First-principles data

molybdenum mononitride (MoN) in P3m1, Sn(Mo) defect, substitution level 1/18 | r²SCAN | substitutional energy: 3.46 eV
BiAgSrSe3 in P21/m, Sb(Bi) defect, substitution level 1/4 | GGA-PBEsol | substitutional energy: 0.39 eV